DFT results

| Formula | Space group | Functional | Theoretical Eg [eV] |
|---|---|---|---|
| Al2Ca5Si3O14 | P1 | HSE06 | 5.83 |
| CaIn2C2 (calcium indium carbide) | P-3m1 | r²SCAN | 0.53 |